{"formula": "Co8Ta3Ti", "sg": "P-4m2", "case": "point defect Zr_Ta (next to 12 Co and 4 Ta), substituted fraction x = 1/6", "xc": "DFT (PBEsol)", "energy of substitution [eV]": -0.15}
{"formula": "EuHBr(100) slab", "sg": "P4/nmm", "case": "slab thickness = 8.1 Å", "xc": "DFT (PBEsol)", "total magnetic moment per atom [μB/atom]": 2.33}
{"formula": "TlNa4I5(100) slab", "sg": "Immm", "case": "slab thickness = 9.1 Å", "xc": "HSE06 hybrid DFT", "ionisation energy [eV]": 5.57}
{"formula": "AuKRbP", "sg": "Ama2", "case": "point defect S_P, substituted fraction x = 1/8", "xc": "HSE06 hybrid DFT", "calculated largest energy gap near the Fermi level [eV]": 1.412, "calculated HOMO-LUMO gap [eV]": 0.000}
{"formula": "TlLi2Cl3", "case": "slab cut parallel to the (010) plane, with a thickness of about 8 Å, orientation given in the ordered crystal's own axes", "xc": "HISS+SOC", "calculated minimum vertical band gap [eV]": 4.456}
{"formula": "ScY2MgC", "sg": "P4/mmm", "case": "point defect Hf_Sc, substituted fraction x = 1/6", "xc": "HISS", "density of states within about 0.4 eV of the Fermi energy [states/eV per atom]": 0.525}
{"formula": "BSiPN4", "sg": "R3", "case": "neutral point defect V_N (3-fold site), simulation box of 56 atoms", "xc": "WC", "net spin magnetization integrated over the cell [μB]": 1, "maximum local spin moment [μB]": 0.186}
{"formula": "Zn3Cd2SSe4(100) slab", "sg": "C2", "case": "slab thickness = 18.2 Å", "xc": "DFT (PBEsol)", "surface formation energy [J/m²]": 0.72}
{"formula": "Pt3Mg4", "sg": "R-3m", "case": "point defect Au_Pt (14-fold site), substituted fraction x = 1/12", "xc": "MACE-MPA-0 (machine-learned potential)", "energy of substitution [eV]": 0.45}
{"formula": "Mn2ScYCSi2(010) slab", "sg": "Cm", "case": "slab thickness = 3.7 Å", "xc": "DFT (PBEsol)", "calculated band gap [eV]": 0.00}
{"formula": "ScCu4In", "sg": "F-43m", "case": "Ni substituting for Cu, 1 in 16", "xc": "optPBE-vdW", "density of states within about 0.4 eV of the Fermi energy [states/eV per atom]": 0.388}
{"formula": "In2Mn2Nb3Ta", "sg": "I4/mmm", "xc": "r2SCAN meta-GGA", "E_form [eV atom⁻¹]": 0.06}
{"formula": "4H-ZnS", "sg": "P63mc", "case": "Ni substituting for Zn (site 2 of 2), 1 in 16", "xc": "DFT (PBEsol)", "net spin magnetization integrated over the cell [μB]": 2, "maximum local spin moment [μB]": 1.178}
{"formula": "NbGe(001) slab", "sg": "P2_13", "case": "slab thickness = 7.6 Å", "xc": "r²SCAN+SOC", "WF [eV]": 4.07}
{"formula": "Ca2Ag6Zn", "sg": "P-3m1", "xc": "r²SCAN+D3(BJ)-ATM", "remark": "doubtful", "density of states within about 0.2 eV of the Fermi energy [states/eV per atom]": 0.226}
{"formula": "wurtzite CdSe", "case": "point defect Fe_Cd, substituted fraction x = 1/18", "xc": "r2SCAN meta-GGA", "a [Å]": 4.321, "unit-cell edge length c [Å]": 7.054, "doped-site bond distance d_avg, averaged over the 4 nearest neighbours [Å]": 2.477, "ΔV_atom/V_atom [%]": -1.191}